[SCAN+rVV10] rhombohedral Ca2CdSO6 in R-3: calculated band gap = 2.60 eV
[BEEF-vdW] MgAg2SiSe4 in I-42m (remark: without LO-TO splitting): top optical phonon = 392 cm⁻¹
[DFT-r2SCAN] PrRhSi in P4/nmm (remark: doubtful): energy of formation = -1.00 eV per atom
[PET-OMAD-S (machine-learned potential)] cubic ordered Sr0.75Ca0.25F2 in Pm-3m: energy of mixing from CaF2 and SrF2 in the Fm-3m structure = 9.718 meV/atom
[MACE-MPA-0 (machine-learned potential)] monoclinic MgCd2ZnS3O in Pm: transverse speed of sound in a polycrystal = 2.178 km/s, elastic Debye temperature = 263.9 K
[DFT-r2SCAN] BaSrBi2S5 in Cm (remark: doubtful): hole mass (harmonic mean over directions) = 0.422 m_e
[GW (G₀W₀@r²SCAN)] Na2H2Cl3F in Pm: calculated band gap = 8.38 eV
[DFT-HSE06] rhombohedral HgInAsSe in R3m (remark: doubtful: it includes the strain energy of another functional's geometry): energy of formation = -0.36 eV per atom